Simulation summary

Compound  Case  Theory  Remark  Result
clean, 2×1-reconstructed (001) face of silicon  band of the scissor of PH2 bonded to Ge (one mode per cell) at the reacting site after the step PH3(g) → PH2* + H* (at the two atoms of one dimer (bare Ge and bare Ge)), cell area 2.4 nm²  DFT (PBEsol)  not checked against measurements; the product may have lower forms  infrared intensity I_⊥ (per cell, field perpendicular to the surface plane) 0.6 km/mol
β-Si3N4(0001) surface terminated with 6.0 NH2 and 6.0 NH per nm²  band of the bend of CH bonded to two C (mixed with the skeletal bend at C bonded to two C and Si; the 8th highest in wavenumber of 9 such; one mode per cell) at the reacting site after the step N-H* + SiPh(OMe)3 → N-SiPh(OMe)2* + MeOH, cell area 1.5 nm²  r2SCAN+rVV10  not checked against measurements; the product may have lower forms  infrared intensity I_⊥ (per cell, field perpendicular to the surface plane) 7.5 km/mol
hydroxylated α-cristobalite SiO2(101) (single silanols, 4.9 OH/nm²)  band of the bend of OH bonded to Mo (the higher in wavenumber of 2 such; one mode per cell) at the reacting site after the step O-MoCl3(OH)* + H2O → O-MoCl2(OH)2* + HCl (earlier: MoCl5 binds at O-H and loses Cl as HCl, then H2O replaces the grafted group's Cl with OH, releasing HCl), cell area 1.6 nm²  DFT (PBEsol)  not checked against measurements; the product may have lower forms  infrared intensity I_⊥ (per cell, field perpendicular to the surface plane) 1.6 km/mol
ruthenium(0001) carrying a quarter monolayer of oxygen in hcp hollows, (2×2)  band of the umbrella of CH3 bonded to Ru (one mode per cell) at the reacting site after the step InMe3 → InMe2* + Me*, cell area 1.0 nm²  DFT (PBEsol)  not checked against measurements; another conformer than in r2SCAN+rVV10; the product may have lower forms  infrared intensity I_⊥ (per cell, field perpendicular to the surface plane) 3.8 km/mol
amorphous InGaZnO4 with 6.9 OH/nm²  band of the bend of NH bonded to C and Si (mixed with the antisymmetric deformation of CH3 bonded to C; the higher in wavenumber of 2 such; one mode per cell) at the reacting site before the step O-H* + O-SiH2(NHtBu)* → (O)2SiH2* + tBuNH2 (earlier: SiH2(NHtBu)2 binds at O-H and loses NHtBu as tBuNH2), cell area 1.2 nm²  rev-vdW-DF2  not checked against measurements; one small patch, and a learned potential made the glass  infrared intensity I_⊥ (per cell, field perpendicular to the surface plane) 0.2 km/mol
bare molybdenum (110) substrate  band of the antisymmetric deformation of CH3 bonded to Pt (mixed with the antisymmetric deformation of CH3 bonded to two Mo and Pt; 2 modes per cell) at the reacting site after the step Pt(MeCp)Me3 → Pt(MeCp)Me2* + Me*, cell area 1.1 nm²  rev-vdW-DF2  not checked against measurements; other bonds also changed, which the equation doesn't show; the product may have lower forms  infrared intensity I_⊥ (per cell, field perpendicular to the surface plane) 0.2 km/mol
bare iridium (111) substrate  band of the antisymmetric deformation of CH3 bonded to Ga (mixed with the antisymmetric deformation of CH3 bonded to Ir; 4 modes per cell) at the reacting site after the step GaMe3 → GaMe2* + Me*, cell area 1.0 nm²  rev-vdW-DF2  not checked against measurements; the product may have lower forms  infrared intensity I_⊥ (per cell, field perpendicular to the surface plane) 0.2 km/mol
otherwise H-passivated (110) surface of Ge  band of the rock of BH2 bonded to Ge (one mode per cell) at the reacting site after the step BH3(g) → BH2* + H* (at two bonded surface atoms (bare Ge and bare Ge)), cell area 1.4 nm²  r2SCAN+rVV10  not checked against measurements; the product may have lower forms  infrared intensity I_⊥ (per cell, field perpendicular to the surface plane) 0.0 km/mol
AlN(10-10) with 1 ML OH atop surface Al and 1 ML H atop surface N (one per site)  band of the bend of NH bonded to three Al (the lower in wavenumber of 2 such; 3 modes per cell) at the reacting site before the step O-H* + MoO2Cl2 → O-MoO2Cl* + HCl, cell area 0.9 nm²  r2SCAN+rVV10  not checked against measurements  infrared intensity I_⊥ (per cell, field perpendicular to the surface plane) 4.4 km/mol
OH-covered monoclinic HfO2(-111) (2.3 terminal OH nm⁻², 2.3 bridging OH nm⁻²)  band of the bend of OH bonded to two Hf (the 2nd highest in wavenumber of 3 such; one mode per cell) at the reacting site after the step O-H* + HfBr4 → O-HfBr3* + HBr, cell area 1.3 nm²  DFT (PBEsol)  not checked against measurements; the product may have lower forms  infrared intensity I_⊥ (per cell, field perpendicular to the surface plane) 11 km/mol
hydroxylated alpha-Al2O3 (0001) carrying 15.3 × 10¹⁴ bridging OH/cm²  band of the symmetric C-H stretch of CH3 bonded to Si (2 modes per cell) at the reacting site before the step O-H* + O-SiMe2(NMe2)* → (O)2SiMe2* + HNMe2 (earlier: SiMe2(NMe2)2 binds at O-H and loses NMe2 as HNMe2), cell area 1.4 nm²  DFT (PBEsol)  not checked against measurements; rough, from few k-points  in-plane IR intensity per cell (x + y) 11 km/mol
clean (0001) facet of hexagonal La2O3  band of the umbrella of CH3 bonded to Si (3 modes per cell) at the reacting site after the step SiMe3(NMe2) → SiMe3* + NMe2*, cell area 1.2 nm²  DFT (PBEsol)  not checked against measurements; the product may have lower forms  infrared intensity I_⊥ (per cell, field perpendicular to the surface plane) 14 km/mol